Calculated properties

With r2SCAN+rVV10, we obtain for the band of the bend of CH bonded to three C (mixed with the motion of the slab's own bonds; 10 modes per cell) at the reacting site before the step C-H* + Hf(NMe2)4 → C-Hf(NMe2)3* + HNMe2 on diamond C(111):H surface (one H per top-layer C) (in-plane cell area of 0.9 nm²) (remark: not checked against measurements) an infrared band strength per cell for out-of-plane polarisation of 0.0 km/mol. Calculations on the band of the bend of OH bonded to Ga (2 modes per cell) at the reacting site before the step O-H* + O-SiH2(NHtBu)* → (O)2SiH2* + tBuNH2 (earlier: SiH2(NHtBu)2 binds at O-H and loses NHtBu as tBuNH2) on amorphous InGaZnO4 with 6.9 OH per nm² (1.2 nm² cell) with r2SCAN+rVV10 (remark: such values missed their lab check in r2SCAN+rVV10; one small patch, and a learned potential made the glass) yield an intensity-weighted harmonic frequency ΣI_iω_i/ΣI_i of 825 cm⁻¹. Calculations on a bilayer of PtSSe (S-Pt-Se from the bottom) on PtSSe (Se-Pt-S from the bottom) in AcB CaB stacking (stacking listed bottom to top, anions in uppercase) with optB86b-vdW (remark: not checked against measurements) yield a valence-band maximum (VBM) vs. vacuum above the slab of -5.163 eV and a conduction band minimum relative to the top vacuum level of -4.517 eV. With a mean-field microkinetic model on RPBE//rev-vdW-DF2 (worse than guessing on published processes), we obtain for MoSi2 growth on Si-terminated h-MoSi2(10-11) by thermal ALD with sequential MoO2Cl2 and Si3H8 pulses (doses: 10 Pa for 2 s then 100 Pa for 10 s, with 5 s purges) (remark: this model missed its lab check; some by-products' volatility is assumed; saturation is unsure, as dense layers rebuild the surface; no growth of MoSi2, with solid SiO2 favoured; that may be false, as this functional puts deposition too far uphill) a net areal density of Mo atoms added per cycle at 400 °C of 0.019 atoms/nm² and a net areal density of Si atoms added per cycle at 400 °C of 0.0065 atoms/nm². Calculations on an O atom (bonded to 1 In and 3 Zn; 2.62 Å from the defect) at an O vacancy with one H 2.1 Å away (charge -1; as H on metal; the missing O was bonded to 2 In and 2 Zn; the metals nearest to the vacant site are Zn at 1.7 Å, In at 2.0 Å, Zn at 2.3 Å, In at 2.6 Å and Zn at 2.6 Å) in amorphous In-Zn oxide (In:Zn = 1:3) with LAK on r2SCAN geometries (remark: such values missed their lab check; a learned potential made the glass; it may ionize in a larger cell; metals trap two of the electrons, and in HSE06 such forms are almost never as stable as charge +1) yield a ¹⁷O quadrupole coupling constant (C_Q) of -1.40 MHz. Calculations on nitrogen atoms inserted at random interstitial positions in CoSi in P2_13 (concentration of 3.1 per 100 lattice sites, magnetic moments initialized parallel) with PBEsol yield a typical nearest-neighbour N–N separation of 4.42 Å, a typical interatomic distance from nitrogen to the closest cobalt atom of 1.82 Å, a typical interatomic distance from nitrogen to the closest silicon atom of 1.71 Å, a typical nearest-neighbour Co–Co separation of 2.68 Å, a typical interatomic distance from cobalt to the closest silicon atom of 2.29 Å and a typical nearest-neighbour Si–Si separation of 2.68 Å. With rev-vdW-DF2, we obtain for the band of the skeletal bend at CH bonded to two C and Ru (mixed with the antisymmetric Ru-C stretch of CH bonded to two C and Ru; the lower in wavenumber of 2 such; 2 modes per cell) at the reacting site after the step RuCp2 → Ru(C5H5)* + C5H5* on adsorbate-free Ir(111) (in-plane cell area of 1.0 nm²) (remark: not checked against measurements; the product may have lower forms) an infrared band strength per cell for out-of-plane polarisation of 0.1 km/mol. With r2SCAN+rVV10, we obtain for Au/Re(0001) (single adatom) a shortest distance to an Re atom at the transition state of the lowest-barrier hop of 2.65 Å, a height above the topmost atom of the clean surface at the saddle point of the lowest-barrier hop of 2.26 Å, a q_Bader at the saddle point of the easiest hop of -0.34 e and an abs(μ_spin) on the adatom (Hirshfeld, easiest-hop saddle) of 0.00 Bohr magnetons. Calculations on CHCCCC* → CHCCC* + C* on Al/Ru-terminated RuAl(110) with harmonic transition-state theory on optB88-vdW//rev-vdW-DF2 (remark: the same calculation in rev-vdW-DF2 missed its lab check on barriers) yield a 200 °C forward rate constant, log10(k/s⁻¹) of 2.3, a 300 °C forward rate constant, log10(k/s⁻¹) of 4.3, a 400 °C forward rate constant, log10(k/s⁻¹) of 5.6 and a log10 of the reverse rate constant in s⁻¹ at 300 °C, per site at unit coverages of 0.3. Calculations on polar orthorhombic (Pca21) HfO2 with La on 9.38% of the cation sites and V on 9.38% of the cation sites (unstressed, one Hf26La3V3O64 special quasi-random structure, single-domain, long axis labelled 1, positive 3 along the polarization relative to the fluorite parent phase) with LDA (remark: not checked against measurements) yield a stiffness coefficient C44 of 73 GPa, a stiffness coefficient C55 of 46 GPa and a stiffness coefficient C66 of 91 GPa. Calculations on an O atom (bonded to 3 In and 1 Zn; 3.93 Å from the defect) at an O vacancy (charge 0; the missing O was bonded to 4 Zn; nearest metals Zn at 1.6 Å, Zn at 1.7 Å, Zn at 1.8 Å, Zn at 2.4 Å and Zn at 3.4 Å) in amorphous In-Zn-O with In:Zn = 1:2 with HSE06 on r2SCAN geometries (remark: such values missed their lab check; a learned potential made the glass) yield a ¹⁷O quadrupole coupling constant (C_Q) of -2.00 MHz. Calculations on the first intermediate (IM1) in the aqueous reaction of the HF2⁻ ion with SiF3-NHSiH3 (silicon nitride cluster model, Si-N cleavage) (6 further explicit waters, etchant at 1 mol/L, associative path; at this point: adduct) with ωB97M-V/SMD//B3LYP-D4 yield a Wiberg index of the scissile Si–N bond to the leaving group of 0.76, an IAO charge on the central Si atom of 1.98 e, an IAO partial charge of the leaving nitrogen atom of -1.19 e and a Wiberg bond index of the newly formed Si–O bond of 0.56. Calculations on a single Ge adatom on monolayer 1T-HfS2 with transition-state theory on r2SCAN+rVV10 (remark: this method missed its lab check on barriers; may depend on the cell and k-mesh) yield a single-path hopping rate in the most favorable direction at 25 °C of 35000 s⁻¹, a single-path hopping rate in the most favorable direction at 100 °C of 1.5e+06 s⁻¹, a single-path hopping rate in the most favorable direction at 250 °C of 1e+08 s⁻¹ and a single-path hopping rate in the most favorable direction at 400 °C of 1.1e+09 s⁻¹. With r2SCAN, we obtain for an In atom (bonded to 5 O; to 6 O without the defect; 2.84 Å from the defect) at an O vacancy with one H 2.6 Å away (charge -1; as H on metal; the missing O was bonded to 3 In; the metals nearest to the vacant site are In at 1.7 Å, In at 1.8 Å, In at 2.3 Å, In at 3.1 Å and Ga at 3.4 Å) in a-InGaZnO (In:Ga:Zn = 2:1:1) (remark: not checked against measurements; a learned potential made the glass; it may ionize in a larger cell; metals trap two of the electrons, and in HSE06 such forms are almost never as stable as charge +1; without the cell's charged background, about 0.2 eV higher per unit of positive charge; with the core hole its sign may differ) an initial-state indium 1s core-electron binding energy minus its mean value in the film without defects of -0.26 eV and an initial-state In 1s core-level binding energy shift relative to the same atom in the defect-free structure of 0.02 eV. With HSE06-D3(BJ) on r2SCAN+rVV10 geometries, we obtain for a bilayer of PtSSe (Se-Pt-S from the bottom) on H-MoTe2 midway between AbA BaC and AbA CbA stacking (sites lettered from the bottom, anions in capitals, strained to a common lattice) (remark: not checked against measurements) an electrostatic potential offset between vacuum plateaus (top minus bottom) of -849.8 mV. With HSE06, we obtain for a gold interstitial in bromellite (BeO) (chemical potentials referenced to the elemental phases) (remark: a lower state may be missing; not checked against measurements) an E_f(q = 0, EF = E_VBM) of 13.48 eV and an E_f(q = -1, EF = E_VBM) of 19.37 eV.